## Al3NiY2 (P6_3/mmc)
r²SCAN results
volume: 18.8 Å³/atom